First-principles data

* α-cristobalite SiO2(101) with 4.9 single silanols per nm², reaction O-SiHCl2* + NH3 → O-SiCl2(NH2)* + H2 (co-reactant's ligand exchange; following O-H* + SiHCl3 → O-SiHCl2* + HCl; the grafted Si is bonded to one O of the surface), 1.63 nm² cell: HSE06-D3(BJ)//r²SCAN+rVV10 with a ωB97M-V cluster correction (remark: not checked against measurements) ΔE<sub>ads</sub> of the pre-reaction complex (negative when bound) -0.69 eV, energy of reaction ΔE<sub>r</sub> (reactants and products both separated) -0.70 eV, energy of reaction with all products still adsorbed, relative to the isolated reactants -0.80 eV, energy required to desorb the gaseous product 0.10 eV